## amorphous InGaZnO4, O atom (bonded to 2 In and 1 Ga; 3.11 Å from the defect) at an O vacancy holding one H (charge +1; as H on metal; the missing O was bonded to 1 In, 1 Ga and 2 Zn; nearest metals Ga at 2.0 Å, Zn at 2.2 Å, Zn at 2.4 Å, In at 3.0 Å and Ga at 3.1 Å)
r2SCAN results
remark: not checked against measurements; a learned potential made the glass; without the cell's charged background, about 0.2 eV higher per unit of positive charge; with the core hole its sign may differ
initial-state O 1s binding-energy shift (relative to its element's mean in the defect-free film): -0.25 eV
initial-state O 1s binding-energy shift (relative to the same atom without the defect): 0.01 eV